DFT results

When a free-standing (111) slab of nonpolar orthorhombic (Pbcn) ZrO2 with 5 cation layers (indexed on a 5.0 × 5.6 × 5.2 Å cell, with 2 × (O replaced by NH) on each face per 48 Å² cell) is calculated with r2SCAN+rVV10 (remark: not checked against measurements; the Pbcn crystal isn't quite a minimum; it may have no barrier to the lower form; only metastable), the mean cation–N bond length for 3-coordinate N at the surface is 2.10 Å, the Bader partial charge averaged over surface nitrogen atoms bridging 3 cations is -1.69 e, the mean d(M–NH2) for surface NH2 bonded to 2 cations is 2.30 Å and the mean Bader charge of surface μ_2-NH2 is -0.63 e.